We ran r2SCAN ΔSCF on HSE06 geometries on an O atom (bonded to 2 Si at 1.61 to 1.62 Å with an angle of 157°; 3.3 Å from the defect's centre; 2.2 Å into the amorphous SiO2 from the interface at the C face (000-1) of 4H-SiC) at a C dangling bond (backed by three Si) with added Cl (charge 0; 0.1 Å into the 4H-SiC from the interface at the C face (000-1) of 4H-SiC) in a stack of SiO₂/4H-SiC structure with polar interfaces (remark: atoms' shifts narrowly missed their lab check; one small model of the interface) and found that its core-level shift (CLS) of O 1s from its mean binding energy inside the pristine (defect-free) amorphous SiO₂ is -0.48 eV.
We ran RPBE on rescaled rev-vdW-DF2 geometries on substitutional Sc at a lattice site 2.0 Å below the ferromagnetic Ni(111) surface (remark: the same calculation in rev-vdW-DF2 missed its lab check on pure metals) and found that its substitution energy of Sc for Ni relative to solid Sc and ferromagnetic bulk Ni is -1.11 eV and its E_seg (vs. equivalent site 4.0 Å deep, negative when this site is preferred) is -0.26 eV.
We ran PBEsol on HSE06 geometries on a Ti-for-Mg substitution in MgO (Fm3̄m, no. 225) (charge +1, spin 1/2, about D4h symmetry, nucleus: Mg with 6 O at 2.08 to 2.13 Å, 3.0 Å from the atom with the most spin, mean of 4 alike) and found that its ²⁵Mg quadrupolar coupling constant C_Q is -0.77 MHz and its integrated spin magnetization in the atom's Voronoi volume is 0.004 electrons.
We ran DFT (r2SCAN) on the Si-vacancy pair (Si_In–v_In) in bixbyite In₂O₃ (Ia3̄, no. 206) (charge -2, C1 symmetry, atom: the defect's Si, with 4 O as neighbours) and found that its highest single-atom vibrational wavenumber with all other atoms frozen is 646 cm-1, its second-highest vibrational wavenumber from the single-atom partial Hessian (all other atoms frozen) is 614 cm-1 and its lowest principal Einstein frequency of the atom with the rest of the lattice held fixed is 508 cm-1.
When interstitial Co in amorphous Ta₃N₅ (charge +2, Fermi level at mid-gap, mean over cells' lowest sites) is calculated with PBEsol on r2SCAN geometries (remark: not checked against measurements; a learned potential made the glass; the glass settled further in some cells; this method may prefer other sites), the insertion energy relative to bulk Co is -0.46 eV and the solution energy referenced to the isolated Co atom is -6.28 eV.
When an O atom (bonded to 3 Ga; 2.43 Å from the defect) at an O vacancy holding two H (charge +2; as one H on metal and a hydroxyl; the missing O was bonded to 3 Ga; nearest metals Ga at 1.9 Å, Ga at 2.3 Å, Ga at 2.5 Å, Ga at 2.7 Å and Ga at 2.9 Å) in amorphous Ga2O3 is calculated with LAK on r2SCAN geometries (remark: such values missed their lab check; a learned potential made the glass), the ¹⁷O quadrupolar coupling constant C_Q is 4.70 MHz.
We ran hybrid DFT (HSE06) on the Cd-F pair (Cd_Ga–Fᵢ) in hexagonal GaN (charge -1, spin 1/2, about C1 symmetry, nucleus: Ga with 4 N at 1.88 to 1.95 Å, 1.88 Å from the atom with the most spin) and found that its ⁶⁹Ga quadrupole coupling constant is 16.8 MHz, its EFG asymmetry parameter η is 0.44, its integrated spin magnetization in the atom's Voronoi volume is -0.001 electrons, its integrated s spin density inside the atomic PAW sphere is -0.006 electrons, its atomic p spin population ρ_p (PAW sphere) is -0.004 electrons and its d-orbital spin population in the atom's PAW sphere is 0.013 electrons.
We ran harmonic transition-state theory on optB88-vdW//rev-vdW-DF2 on the reaction MoO2(acac)2* → MoO2(acac)* + acac* on Mo(321) precovered with 16.2 B per nm² (1.67 nm² cell, acac: acetylacetonate) (remark: the same calculation in rev-vdW-DF2 missed its lab check on clean surfaces' barriers; the barrier may be too high, as the path starts above the reactants' lowest state; may be too fast, as any rise to the separated fragments isn't counted) and found that its decadic logarithm of the forward rate coefficient in s⁻¹ at 200 °C is -3.2, its decadic logarithm of the forward rate coefficient in s⁻¹ at 300 °C is -0.5, its decadic logarithm of the forward rate coefficient in s⁻¹ at 400 °C is 1.4 and its log₁₀ of the surface reaction probability per collision from the gas phase at 300 °C is 0.0.
We ran ωB97M-V/SMD//B3LYP-D4 on aqueous-phase rupture of the Ge–Si linkage in GeH(SiH₃)(OH)-SiH₃, a cluster mimicking SiGe, by HF₂⁻ in the presence of NH₄⁺ (3 further explicit waters, etchant at 1 mol/L, its parts already together, an alternative to the lowest path found, direct path with no adduct) (remark: this method missed its lab check; ωB97M-V's barriers for Ge and SiGe are far above those from measured etch rates) and found that its ΔG‡(25 °C, largest rise from reactants or any earlier minimum) is 152.3 kJ mol⁻¹.
When the band of the bend of OH bonded to Si (mixed with the Si-O stretch of O bonded to Mg and Si; one mode per cell) at the reacting site after the step O-SiMe3* + MgCp2 → O-Mg(C5H5)* + Si(C5H5)Me3 (earlier: SiMe3(NMe2) binds at O-H and loses NMe2 as HNMe2) on hydroxylated α-cristobalite SiO₂(101) (single silanols, 4.9 OH/nm²) (1.6 nm² cell) is calculated with r2SCAN+rVV10 (remark: such values missed their lab check in r2SCAN+rVV10; the product may have lower forms), the ν̃_harm is 1034 cm-1.
When a Pd-for-Nb substitution in NbAl₃ (I4/mmm, no. 139) (rich limits set by the pure elements or spontaneous vacancies, ignoring other compounds) is calculated with DFT (r2SCAN) (remark: not checked against measurements), the solution energy of Pd under Nb-rich conditions, relative to bulk Pd is 0.80 eV and the solution energy of Pd under Al-rich conditions, relative to bulk Pd is -1.13 eV.
When a Ge vacancy near the SiO₂/strained Si₀.₇₅Ge₀.₂₅(110) interface (in-plane lattice parameter of Si) (2.8 Å into the Si0.75Ge0.25 from interface 1, at a site bonded to 4 Si, Fermi level at the VBM of Si0.75Ge0.25, against Ge) is calculated with HISS (remark: one site in one model; the defect moves or rebonds away from this site; not checked against measurements), the defect formation energy E_f for q = +2 is 4.70 eV.
We ran r2SCAN+rVV10 on rev-vdW-DF2 geometries on an ordered monolayer of the carboxylic acid C11H5F17O2 (R-COOH → RCOO* + ½ H2, R = 1H,1H,2H,2H-perfluorodecyl) on bare (111)-oriented silver surface (2.78 molecules per nm², 1 per cell) (remark: not checked against measurements) and found that its reaction energy per molecule relative to the uncoated surface and gas-phase molecules (negative = favorable) is -1.27 eV and its substrate work function before coating is 4.53 eV.
We ran r2SCAN on r2SCAN+rVV10 geometries on one Ne atom in glassy GeSe₂ (at one cell's bottleneck, centred 2.06 Å from the nearest atom of the undisturbed glass, closest contact Ne to Se 2.75 Å) (remark: not checked against measurements; a learned potential made the glass; the top is approximate, as no saddle converged) and found that its energy barrier for permeation from the gas phase to the highest saddle point on the most favourable path through the glass is 0.58 eV and its overall diffusion barrier along the optimal minimum-energy path (MEP) through the glass, referenced to the lowest-energy site is 0.62 eV.
We ran RPBE on rescaled rev-vdW-DF2 geometries on outward hopping of atomic S at the Rh(100) facet (1.7 S atoms/nm², from its most stable site 2.15 to 4.3 Å deep to that on the surface) (remark: not checked against measurements; the saddle leads to a state with a displaced host atom) and found that its overall ΔE‡ (no ZPE correction) is 0.31 eV.
We ran LAK on r2SCAN geometries on Ce-doped β-Ga₂O₃ (C2/m, 1.67% of Ga sites substituted, 6.3×10²⁰ cm⁻³) (periodic array of neutral dopants, site beside 6 O, at the undoped r2SCAN lattice, no spin-orbit coupling) (remark: not checked against measurements; dopant states pin the Fermi level, so the carrier count is an estimate) and found that its mean energy of the lowest majority-spin Ce f level in the conduction band (above the valence band edge) is 3.66 eV, its bottom of the lowest majority-spin Ce f level in the conduction band (above the valence band edge) is 3.66 eV, its top of the lowest majority-spin Ce f level in the conduction band (above the valence band edge) is 3.66 eV, its filling of the lowest majority-spin Ce f level in the conduction band is 83 % and its share on Ce of the lowest majority-spin Ce f level in the conduction band is 98 %.
When the etch reaction CaO(s) + 2 HCl(g) + pyridine(g) → CaCl2(py)(g) + H2O(g) (py = pyridine) of CaO (bulk) (Fm-3m) is calculated with rev-vdW-DF2//r2SCAN+rVV10 (remark: only r2SCAN+rVV10 has a lab check's verdict), the net reaction energy per atom removed is -0.31 eV.
We ran transition-state theory on rev-vdW-DF2//r2SCAN+rVV10 on the etch step (*N)3SiF + HCl(g) → (*N)2SiClF + *NH (HCl breaking the Si-N back bond) on β-Si₃N₄(101̄0) surface with 4.5 NH₂ groups and 4.5 NH groups per nm² (1.32 nm² cell) (remark: r2SCAN+rVV10 missed its lab check on barriers; a higher saddle may lie on the way) and found that its log10 of the elementary-step rate per free surface site in s⁻¹ from the gas at p = 1 Torr and T = 600 °C is -3.0.
When the orthorhombic antipolar polymorph of Hf₀.₅Zr₀.₅O₂ with Pbca symmetry (clamped to the polar phase's (011) plane at +1% biaxial strain, in its own lowest orientation, one quasi-random Hf16Zr16O64 cell) is calculated with r2SCAN+rVV10, the average Bader charge of Hf is 2.73 e, the average Bader charge of Zr is 2.69 e and the average Bader charge of O is -1.36 e.
We ran PBEsol ΔSCF on r2SCAN+rVV10 geometries on a C atom (bonded to 3 H and N; C-N 1.45 Å; one of 6 alike) of intact adsorbed Hf(NMe2)4 on (2×1)-reconstructed Si₀.₅Ge₀.₅(100) with each dimer atom capped by a single Cl (coverage 0.82 per nm²) (remark: not checked against measurements; one random arrangement of the alloy; at best metastable, as a reacted form is lower) and found that its C 1s CLS referenced to C bonded to 3 H and N in free Hf(NMe2)4, average of 8 like atoms is 0.09 eV.
We ran hybrid DFT (HSE06) on F on O's site next to Sc on Hf's site in HfO2 (Pca21) (charge +1, spin 1/2, on the O site with 3 Hf at a mean 2.10 Å, about C1 symmetry, nucleus: Sc with 6 O at 2.08 to 2.27 Å and 1 F at 2.15 Å, part of the defect, 2.27 Å from the atom with the most spin) (remark: not checked against measurements; a lower, rearranged state exists; the electron may be partly the host's own) and found that its eQV_zz/h at the ⁴⁵Sc nucleus is 18.1 MHz and its EFG asymmetry parameter η is 0.16.
We ran harmonic transition-state theory on optB88-vdW//rev-vdW-DF2 on the reaction ZrCp2Cl* → ZrCp2* + Cl* on Al-terminated D023-ZrAl3(110) (remark: the same calculation in rev-vdW-DF2 missed its lab check on barriers; the barrier may be far too high, as the path may not begin at the reactant's lowest pose) and found that its decadic logarithm of the forward rate coefficient in s⁻¹ at 200 °C is 3.1, its decadic logarithm of the forward rate coefficient in s⁻¹ at 300 °C is 4.7, its decadic logarithm of the forward rate coefficient in s⁻¹ at 400 °C is 5.9 and its log10 of the reverse reaction rate per site in s⁻¹ at unit coverages and 300 °C is 6.2.
We ran PBEsol on HSE06 geometries on the Sc-Si pair (Sc_Si–Si_C) in 4H-SiC (4H polytype, charge 0, spin 1/2, on the quasi-cubic site of C and the quasi-cubic site of Si, about C3v symmetry, nucleus: Si with 4 C at 1.88 to 1.96 Å, 6.77 Å from the atom with the most spin) (remark: the isotropic part lacks core polarization) and found that its ²⁹Si isotropic hyperfine coupling constant is -11.6 MHz and its A_dip(²⁹Si) (A∥ = A_iso + 2A_dip) is -1.42 MHz.
We ran optB88-vdW//rev-vdW-DF2 on CH₃CH₂NCH₂/Ni₂Al₃(101̄1) (Al-terminated) (remark: the same calculation in rev-vdW-DF2 missed its lab check) and found that its E_ads (negative if bound) is -2.65 eV and its formation energy referenced to gas-phase CH₄, NH₃ and H₂ is 0.96 eV.
When mode I cleavage on (100) in Si₂N₂O (Cmc2₁, no. 36) (sinoite structure, axes c < b < a, a cut that shares one atomic plane's atoms between the two sides, with O outermost on both sides) is calculated with r2SCAN+rVV10 on r2SCAN geometries (remark: not checked against measurements; this cut was chosen for its relaxed work, and a flat one may break fewer bonds), the ideal work of separation W_sep to create two unrelaxed surfaces is 7.08 J/m² and the maximum traction under rigid separation (estimated at the r2SCAN peak-traction opening) is 55.5 GPa.
We ran optB88-vdW//rev-vdW-DF2 on Ni(iPr-amd)2* → Ni(CH₃CH(CH₂)NC(CH₃)NCH(CH₃)CH₃)(iPr-amd)* + H* on Al/Ni-terminated NiAl(110) in the presence of 2.4 preadsorbed CH₃ per nm² (1.64 nm² cell, iPr-amd: N,N'-diisopropylacetamidinate) (remark: the same calculation in rev-vdW-DF2 missed its lab check on clean surfaces' barriers; DFT didn't follow the whole path) and found that its reaction barrier measured from the adsorbed reactant is 1.11 eV.
We ran G0W0@ωB97X-D3(BJ)//ωB97X-D3(BJ) on gaseous AsH2Br (name: bromoarsine) (remark: not checked against measurements) and found that its negative of the energy of occupied level 6 relative to vacuum, counted from the highest, degenerate levels grouped is 20.4 eV and its negative of the energy of occupied level 7 relative to vacuum, counted from the highest, degenerate levels grouped is 24.4 eV.
We ran r2SCAN+rVV10 on Mg/Sn co-doped rocksalt GaN with 4.17% Mg and 4.17% Sn on the cation sites (stress-free, one quasi-random Ga44Mg2Sn2N48 cell) and found that its V/N_cation is 18.95 Å^3.
When the reaction (CH₃)₂NNH₂* → N(CH₃)₂* + NH₂* on Ru(0001) precovered with 1.3 PhEt per nm² (1.59 nm² cell, PhEt: ethylbenzene) is calculated with harmonic transition-state theory on RPBE//rev-vdW-DF2 (remark: may be too fast, as any rise to the separated fragments isn't counted), the decadic logarithm of the forward rate coefficient in s⁻¹ at 200 °C is 8.6, the decadic logarithm of the forward rate coefficient in s⁻¹ at 300 °C is 9.5 and the decadic logarithm of the forward rate coefficient in s⁻¹ at 400 °C is 10.1.
We ran DD-r2SCAN on a N-for-O substitution in hafnon (HfSiO₄) (net spin 1 μB at charge +2 and 0 μB at charge +1, in a metastable form at charge +2) (remark: one charge is never the lowest (negative U); the same atoms are lower as another defect; the spin is unsure) and found that its double donor level (+2/+1) above E_v is 1.74 eV and its double donor level (+2/+1) below E_c is 6.85 eV.
We ran r2SCAN with half a core hole on an O atom (neighbours In at 2.17 Å (which has 5 O), In at 2.21 Å (6 O), In at 2.21 Å (5 O), In at 2.23 Å (6 O)) in amorphous In-Ga-Zn oxide (In:Ga:Zn = 2:3:1) (defect-free, quenched sample 7, 1 eV broadening, energy scale calibrated to ZnO's measured peak) (remark: not checked against measurements; a learned potential made the glass) and found that its O K-edge XANES peak height (absolute cross section, peak 1 of 3) is 1.26 Mb, its peak absorption cross section at the oxygen K edge (2nd peak out of 3) is 0.67 Mb and its O K-edge XANES peak cross-section (peak 3 of 3) is 0.92 Mb.
When an O atom (bonded to 4 In; 3.43 Å from the defect) at interstitial H (charge -1; as a hydroxyl; nearest metals In at 2.7 Å, Zn at 2.7 Å, Ga at 2.8 Å, Zn at 2.8 Å and Zn at 3.3 Å) in amorphous indium gallium zinc oxide with an atomic ratio of In:Ga:Zn = 5:1:6 is calculated with HSE06 on r2SCAN geometries (remark: such values missed their lab check; a learned potential made the glass; it may ionize in a larger cell; metals trap two of the electrons, and in HSE06 such forms are almost never as stable as charge +1; the sign means little, as η is near 1), the ¹⁷O quadrupolar coupling constant C_Q is 2.37 MHz.